formula	space group	case	functional	remark	result
NbTiSi₂ (010) surface	Cmmm	thickness t = 9.0 Å	WC	-	density of states within about 0.2 eV of the Fermi level 0.676 states/eV per atom
Sr3GaN3	P63/m	(0001) surface, 13.4 Å film	DFT (PBEsol)	-	electron affinity 2.85 eV
Al₇Ni	P1̄	neutral missing Ni atom, 32 atoms per supercell	DFT (r2SCAN)	-	density of states within about 0.4 eV of the Fermi level 0.379 states/eV per atom
WMo3S8	Pmm2	neutral W-on-Mo antisite (site 2 of 3), 24-atom cell, from the pure elements	vdW-DF-cx	doubtful: it includes the strain energy of another functional's geometry	formation energy 0.24 eV